Computed values

Calculations on monoclinic CsKTi₂O₁₂I₂ (C2) with LDA (remark: doubtful: it includes the strain energy of another functional's geometry) yield a CsTiO₆I–KTiO₆I mixing energy (P312 endmembers as reference) of 10.34 meV atom⁻¹.